DFT results

With RPBE, we obtain for diffusion of the Mo self-interstitial along the coincidence interface of tetragonal MoSi2(110) with N-terminated WC-type TaN(0001) (commensurate 4:9 interface supercell, rotated 0.1°, TaN strained 2.8%/2.5%) (remark: the same calculation in r2SCAN missed its lab check; an idealized interface; not relaxed in its magnetic state) a migration barrier (along [-111]) of 2.33 eV, a migration barrier (in the plane, perpendicular to [-111]) of 2.33 eV, a migration barrier in the easiest direction minus the bulk's of 1.07 eV and a migration barrier in the easiest direction minus the bulk's, plus the segregation energy of -6.81 eV.

With RPBE, we obtain for oxygen grain boundary diffusion in fcc rhodium at the Σ9 (221)[1-10] symmetric tilt GB (remark: the same calculation in r2SCAN missed its lab check) an activation energy including any defect formation (along [1-10]) of 0.17 eV, an activation energy including any defect formation (along [11-4]) of 1.38 eV, an activation energy in the easiest direction minus the bulk's of -1.16 eV and an activation energy in the easiest direction minus the bulk's, plus the segregation energy of -2.12 eV.

Calculations on the initial uptake of Si2H6 with no inhibitor on bare Si(100), with buckled dimers (p(2×2)) versus amorphous Si2N2O with 1.7 NH2, 3.4 OH and 3.4 NH per nm² (10 Pa precursor partial pressure) with transition-state theory on HSE06-D3(BJ)//r2SCAN+rVV10 (no better than guessing on published processes) (remark: r2SCAN+rVV10 missed its lab check on sticking probabilities; first steps on ideal surfaces, not a film's selectivity; one patch of a glass that a learned potential made; the limits are for a further step that takes 1 s or no time; the slab has a lower form; this approach missed its lab check on selectivity) yield a lower limit of log10 of the uptake rate on bare Si over that on Si2N2O (500 °C) of 7.1, a lower limit of log10 of the uptake rate on bare Si over that on Si2N2O (600 °C) of 5.6, a upper limit of log10 of the uptake rate on bare Si over that on Si2N2O (500 °C) of 8.5 and a upper limit of log10 of the uptake rate on bare Si over that on Si2N2O (600 °C) of 7.5.

Calculations on the reaction CH3NH* → CH3N* + H* on W(110) with rev-vdW-DF2 yield a N-H distance in the transition state (breaking bond) of 1.19 Å, a magnitude of the transition state's imaginary frequency (rigid slab) of 413 cm-1, a net Bader charge on the adsorbate in the transition state of -0.72 e and a zero-point correction to the forward barrier of -0.17 eV.